Calculated properties

At the GGA-PBE level, Sm6Co6As17 (I-43m) shows a lattice parameter a of 10.50 Å.
According to r2SCAN meta-GGA, AlYO3 (P3m1) (at 4.5 GPa) has a lattice parameter a of 3.295 Å, a lattice parameter c of 6.155 Å, a density of 4.704 g/cc, an average nearest-neighbour interatomic distance of 1.956 Å and an avg. NN distance at the Y site (6 neighbors) of 2.220 Å. Experiment gives AlYO3 (perovskite, Pnma) at ambient pressure a density of 5.37 g/cm³ (single crystal).